monoclinic ZrO2 (P21/c), Ar migration by the interstitial mechanism, path: the lowest for long-range travel within one plane, charge 0
functional: DFT (PBEsol)
remark: not checked against measurements
minimum eigenvalue of ΔP<sub>ij</sub> = P<sub>ij</sub>(saddle) − ⟨P<sub>ij</sub>(ground state)⟩, averaged over orientations, P being the elastic dipole tensor (positive for expansion): -1.6 eV
intermediate principal component of the activation elastic dipole, saddle point minus orientation-averaged ground state (positive if it expands the crystal): 12.8 eV
largest eigenvalue of ΔP<sub>ij</sub> = P<sub>ij</sub>(saddle) − ⟨P<sub>ij</sub>(ground state)⟩ averaged over orientations (positive for lattice expansion): 25.1 eV

amorphous mixed oxide of indium, gallium and zinc in the atomic proportions 1:1:2, H atom (neighbours Ga at 1.69 Å (which has 3 O), Zn at 1.85 Å (3 O), Zn at 1.92 Å (3 O); nearest O at 2.55 and 2.73 Å) at an O vacancy holding one H (charge 0; as H on metal; the missing O was bonded to 1 Ga and 3 Zn; nearest metals Zn at 1.8 Å, Ga at 1.8 Å, Zn at 2.9 Å, Zn at 3.4 Å and Zn at 3.4 Å)
functional: DFT (r2SCAN)
remark: not checked against measurements; a learned potential made the glass; this form is never the stable one in HSE06
¹H isotropic hyperfine parameter a: 3.8 MHz
¹H hyperfine coupling tensor principal component (smallest in magnitude): 2.5 MHz
¹H hyperfine coupling tensor principal component (intermediate in magnitude): 2.9 MHz
¹H A-tensor principal value (largest by absolute value): 6.0 MHz

one Pt atom on a free-standing 1H-MoSe<sub>2</sub> sheet with an isolated Mo vacancy
functional: r²SCAN+rVV10
remark: this method missed its lab check
−ΔE<sub>ads</sub> at the most stable site, relative to the free atom: 8.38 eV
E<sub>TS</sub> − E<sub>free</sub> atom for penetration through the sheet: -8.19 eV
energy change on moving one Pt atom from the bulk to its most stable site: -2.27 eV
energy at the through-sheet saddle point with respect to bulk platinum: -2.08 eV
energy of the lowest-energy site referenced to the adatom on the pristine sheet: -5.39 eV
E<sub>TS</sub> for penetration vs. adatom on the pristine sheet: -5.21 eV

amorphous In-Ga-Zn oxide (In:Ga:Zn = 3:1:1), O atom (bonded to 2 In, 1 Ga and 1 Zn at 1.89 to 2.39 Å), defect-free, quenched sample 1
functional: DFT (r2SCAN)
remark: such values missed their lab check; a learned potential made the glass
¹⁷O quadrupolar coupling constant C_Q: -3.45 MHz
quadrupolar asymmetry: 0.78

clean tungsten (110) surface, reaction Mo(cht)(CO)3 → C10H7MoO3* + H* (by C-H scission; Mo(cht)(CO)3 = tricarbonyl(cycloheptatriene)molybdenum) at a full inhibitor layer of trimethoxy(propyl)silane (bound by Si(nPr)(OMe)3 → SiC5H13O2* + CH2O* + ½ H2; 2.0 per nm²), less one molecule per cell,, 1.48 nm² cell
functional: rev-vdW-DF2//r²SCAN+rVV10
remark: not checked against measurements; the reference layer relaxed to a lower form
ΔE‡ relative to the separated reactants: -3.66 eV
activation barrier from the adsorbed state: 1.29 eV
change in transition-state energy on inhibition, inhibited minus uninhibited, most favourable site on each surface: 1.59 eV
ΔE<sub>r</sub> for forming the adsorbed products from the non-interacting reactants: -4.47 eV

GaMe3 adsorbed on amorphous Si3N4 with 4.3 NH2 and 4.3 NH per nm², coverage 0.86 per nm², intact
functional: r²SCAN+rVV10
remark: not checked against measurements; one small patch, and a learned potential made the glass; the surface is metastable, as it has a lower form
adsorption energy, defined as E(adsorbate/surface) − E(surface) − E(free adsorbate): -1.26 eV

a-SiO<sub>2</sub> slab carrying 1.4 free OH per nm² of surface, etch step (*O)3Si(OH) + HF(g) + HF(g) → (*O)2SiF(OH) + *OH + HF(g) (HF breaking the Si-O back bond, with a second HF as the proton's relay), at the Si that starts bonded to O at 1.62, O at 1.63, O at 1.65 and O at 1.66 Å, whose 1.66 Å bond breaks, 1.45 nm² cell
functional: rev-vdW-DF2//r²SCAN+rVV10
remark: r2SCAN+rVV10 missed its lab check on barriers; a higher saddle may lie on the way; one patch of a glass that a learned potential made; one site of one small amorphous model; the surface is metastable, as it has a lower form
saddle-point energy relative to the separated-reactant asymptote: -0.32 eV
reverse barrier from the adsorbed products: 1.89 eV

hydrogen interstitial defect in amorphous In-Ga-Zn oxide of metal composition In:Ga:Zn = 2:2:1, mean over samples, Fermi level at the conduction band minimum, against ½H2
functional: HISS
remark: a learned potential made the glass; not checked against measurements
minimum formation energy among the sites for charge +1: -0.80 eV
formation energy of the charge -1 defect at its most stable site, with only hydrides counted in the -1 state: 0.17 eV

low-density non-crystalline InGaZnO<sub>4</sub> (mass density 5.53 g/cm³), O atom (bonded to 2 In and 2 Zn; 3.28 Å from the defect) at interstitial H (charge -1; as H on metal; nearest metals In at 1.9 Å, In at 2.3 Å, Ga at 3.2 Å, In at 3.2 Å and In at 3.3 Å)
functional: DFT (r2SCAN)
remark: such values missed their lab check; a learned potential made the glass; usually not the lowest form at this charge; the sign means little, as η is near 1
¹⁷O quadrupolar coupling constant C_Q: -1.71 MHz
quadrupolar asymmetry: 0.97

polar orthorhombic ZrO<sub>2</sub> (space group 29) with cation-site Sr at 3.12% and compensating O vacancies on 1.56% of the O sublattice, (001) film at 0% biaxial strain, one quasi-random Zr31SrO63 cell
functional: DFT (PBEsol)
remark: not checked against measurements
tr(ε^S)/3 (static, relative): 26.5
out-of-plane static relative permittivity of the film, strain-clamped: 28.4
average ion-clamped dielectric constant ε<sub>∞</sub>: 5.44
static dielectric tensor component ε<sub>11</sub> at fixed strain, with 1 along the long axis a: 22.8
constant-strain static dielectric constant, b-axis component: 28.2
ε<sub>33</sub>^S (static, polar axis c): 28.4

amorphous mixed oxide of indium, gallium and zinc in the atomic proportions 2:1:1, In atom (bonded to 5 O at 2.06 to 2.36 Å), defect-free, quenched sample 2
functional: DFT (r2SCAN)
remark: such values missed their lab check, which had only other elements; a learned potential made the glass
C_Q(¹¹⁵In): 245 MHz
quadrupolar asymmetry: 0.52

gas-phase DEA reaction GeH<sub>3</sub>F + e⁻ → GeH<sub>3</sub>⁻ + F
functional: CCSD(T)//ωB97X-D3(BJ)
remark: not checked against measurements
E<sub>th</sub> (thermochemical, 0 K): 3.77 eV

single Pb adatom on a MoS<sub>2</sub> monolayer
functional: r²SCAN+rVV10
remark: this method missed its lab check on barriers
hopping barrier along the easiest diffusion direction: 0.160 eV

SiH<sub>3</sub>SiH<sub>2</sub>* → SiH<sub>3</sub>* + SiH<sub>2</sub>* on the Si-terminated (10-11) surface of hexagonal MoSi<sub>2</sub>
functional: harmonic transition-state theory on RPBE//rev-vdW-DF2
remark: a bond is so stretched that an adsorbate may be little more than its pieces; further bonds break past the saddle
log10 k<sub>fwd</sub> (s⁻¹) at 200 °C: 12.5
log10 k<sub>fwd</sub> (s⁻¹) at 300 °C: 12.7
log10 k<sub>fwd</sub> (s⁻¹) at 400 °C: 13.0

slab model of the orthorhombic Pca21 HfO<sub>2</sub> (111) surface (free-standing, 5 cation layers), polar axis c, with 2 × (O replaced by 2 F) on each face per 45 Å² cell
functional: one-shot HSE06 on r²SCAN+rVV10 orbitals and geometries
remark: not checked against measurements; it may have no barrier to the lower form; only metastable
change in ionization potential relative to the bare film (from the bulk VBM, averaged over both surfaces): 1.67 eV

adsorbed platinum cluster of 5 atoms on clean MgO(100), lowest form found, unreacted with the surface
functional: DFT (PBEsol)
remark: the same calculation in r2SCAN+rVV10 missed its lab check; the program warned about an electronic state
E<sub>b</sub> = (E<sub>slab</sub> + n E<sub>atom</sub> − E<sub>cluster</sub>/slab)/n: 4.39 eV